First-principles data

Task: estimate the r²SCAN+rVV10 result for a shorted capacitor of tetragonal (P4mm) PbTiO3 (001) between Ag(001) electrodes (17 cation planes thick, ending in PbO, fcc Ag strained to fit the film, abrupt single-domain model) (remark: not checked against measurements; the electrode is strained by up to 5.0%; a band edge is near the Fermi level in r2SCAN+rVV10, so carriers may spill into the film).
Answer: thickness-direction zero-field polarization of the structure midway through the film 63.2 μC/cm2

Q: What does DFT (PBEsol) give for adsorbed Cl* on the (111) facet of Cu [Fm-3m] (Cl* on the hcp site in the middle of the terrace (CN = 3 to terrace Cu), one adsorbate per 7.6 Å step length, non-reconstructed (332) vicinal slab, 11.7 Å terraces, close-packed B-step with a triangular microfacet)?
A: The z − z(unrelaxed terrace) is 1.80 Å and the nearest Cl–Cu separation is 2.34 Å.

Task: estimate the HSE06 on r²SCAN+rVV10 geometries result for antipolar orthorhombic (Pbca) ZrO2 with Y on 12.5% of the cation sites and compensating vacancies on 3.12% of the O sites, with the dopants filling adjacent cation planes in turn, normal to the polar phase's b axis (relaxed lattice, Zr28Y4O62 simulation cell) (remark: not checked against measurements).
Answer: calculated E_g (counting any defect levels) 5.26 eV

Q: What does transition-state theory on r²SCAN+rVV10 give for one HCl molecule in amorphous silicon oxycarbide with 9% C and no H (modelled as Si42C10O64) (at one cell's bottleneck, in a ring of 8 Si, 2 C and 6 O atoms, centred 1.79 Å from the nearest atom of the undisturbed glass, closest contact H to O 1.58 Å) (remark: not checked against measurements; the glass is a bond-switching model; may hold only below about 10^4 Pa; for the intact gas, which may also react with the glass; uncertain by an order of magnitude or more; a real film may be far more permeable)?
A: The decadic logarithm of the gas permeability coefficient in mol·m⁻¹·s⁻¹·Pa⁻¹ for that cell at infinite dilution and 25 °C is -86.0.

Task: estimate the DFT (LDA) result for Hf0.5Zr0.5O2:(Gd,F) in the polar Pca2₁ phase, 6.25% cation-site Gd and 3.12% anion-site F (fully relaxed, single Hf15Zr15Gd2O62F2 SQS) (remark: not checked against measurements).
Answer: lattice parameter a 5.218 Å, b-axis lattice constant 5.019 Å and lattice parameter c 5.044 Å

Task: estimate the PBE0-D3(BJ)//ωB97X-D3(BJ) result for the gas-phase ion-pair formation e⁻ + borazine → H5B3N3⁺ (SMILES [B]1NBNBN1) + H⁻ + e⁻ (remark: not checked against measurements).
Answer: thermochemical threshold at 0 K 10.62 eV

Task: estimate the B3LYP-D4/C-PCM with no outer waters result for aqueous [Ru(C3H4N2)(OH)(H2O)4]²⁺ (octahedral, doublet, ligand bound by 1 ring N, protonated at ring N; ligand, in any protonation state: pyrazole).
Answer: length of the bond between Ru and the ring N of the ligand 2.011 Å, Ru–O_OH distance 1.919 Å, min. Ru–water bond length 2.106 Å and longest Ru–O(aqua) distance 2.135 Å

Task: estimate the CCSD(T)//ωB97X-D3(BJ) result for dissociative electron attachment to gas-phase HfCl2(NH2) producing HfCl2⁻ and NH2 (remark: not checked against measurements).
Answer: thermochemical threshold at 0 K 3.13 eV

Task: estimate the DFT (r2SCAN) result for Al-for-Mo substitution at the (112)[1-10] symmetric tilt grain boundary in MoSi2 with the C11b structure (areal solute density 1/0.82 nm⁻²) (remark: not checked against measurements).
Answer: Δ(2γ_int) per solute atom in the Rice-Wang model, solute at its most stable site on either fracture surface (negative = embrittling) -2.01 eV, work of separation with solute minus that without, per area (solute at the most stable site of either fracture surface) -0.39 J/m² and free-surface segregation energy ΔE_seg^FS in MoSi2, relative to the solute on a substitutional bulk site, for the most stable site on either fracture surface (negative = segregation favored) -3.53 eV

Task: estimate the PBEsol (partly with r²SCAN force constants) + T-matrix and Boltzmann transport result for Er on Sn's site in rutile SnO2 [P42/mnm] (charge -1, no free-carrier scattering, 1e20 defects/cm³) (remark: the same calculation in r2SCAN missed its lab check on dopants that give free carriers).
Answer: avg. phonon-defect scattering rate (ΔM only, f = 1.5 THz) 0.20 ns⁻¹, avg. phonon-defect scattering rate (ΔM only, f = 2 THz) 0.97 ns⁻¹, avg. phonon-defect scattering rate (ΔM only, f = 3 THz) 14 ns⁻¹, avg. phonon-defect scattering rate (ΔM only, f = 4 THz) 8.8 ns⁻¹, avg. phonon-defect scattering rate (ΔM only, f = 6 THz) 5.9 ns⁻¹ and avg. phonon-defect scattering rate (ΔM only, f = 8 THz) 11 ns⁻¹

Task: estimate the r²SCAN+rVV10 result for P21/c ZrO2 with 12.5% of the cations replaced by Ti (lattice-matched to the polar phase's (111) plane under 0% biaxial strain, own minimum-energy orientation, cation disorder from a single Zr28Ti4O64 SQS) (remark: the monoclinic phase is strongly distorted).
Answer: unit-cell volume per cation site 34.97 Å³ and average in-plane normal stress, (σ_1 + σ_2)/2, tension positive 2.3 GPa

Q: What does PBEsol + Landauer transport give for θ-CuAl2 symmetric tilt grain boundary (101)[010] with substitutional Mg on Cu sites (number of solute atoms per unit GB area = 1.08 nm⁻²) (remark: the same calculation in r2SCAN missed its lab check on pure metals' clean boundaries; a lower structure of the clean boundary exists; may not be converged)?
A: The ΔRA relative to the clean boundary is 0.030 fΩ m², the resistance-area product is 0.668 fΩ m², the mean probability of electron backscattering at the interface is 40.3 % and the G/A (Landauer) is 0.6035 ×10¹⁵ S/m².

Task: estimate the optB88-vdW//rev-vdW-DF2 result for the reaction Mo((CH3)3CN)(N(CH3)2)2* → Mo((CH3)3CN)(N(CH3)2)* + N(CH3)2* on Si-terminated Mo3Si(110) (remark: the same calculation in rev-vdW-DF2 missed its lab check).
Answer: intrinsic activation energy of the surface step, from the adsorbed reactant 0.38 eV

Q: What does RPBE at r²SCAN's lattice give for a carbon dopant on an oxygen site next to interstitial hydrogen (C(O)–H(i)) in monoclinic ZrO2 [P21/c] (net charge +1, oxygen site of coordination number 3, defect symmetry C1)?
A: The d(H–C) at the defect is 1.094 Å.

Q: What does r²SCAN on HSE06 geometries give for interstitial nitrogen (N(i)) in monoclinic Ga2O3 (charge +1, spin 1, about Cs symmetry, nucleus: Ga with 5 O at 1.91 to 2.09 Å and 1 N at 2.04 Å, 2.04 Å from the atom with the most spin, mean of 2 alike) (remark: the sign means little, as η is near 1)?
A: The ⁶⁹Ga quadrupole coupling constant is 9.39 MHz.

Q: What does optB88-vdW//rev-vdW-DF2 give for the reaction 4 AlH3(N(CH3)3)(g) + RuOF4(g) → Ru(s) + 4 AlF(g) + 4 N(CH3)3(g) + 5 H2(g) + H2O(g) (remark: this method missed its lab check, putting depositions too far uphill)?
A: The reaction energy (electronic) is -4.08 eV, the Δ_rG at 200 °C, p_i = 1 bar for every gas is -10.08 eV, the Δ_rG at 300 °C, p_i = 1 bar for every gas is -11.27 eV and the Δ_rG at 400 °C, p_i = 1 bar for every gas is -12.47 eV.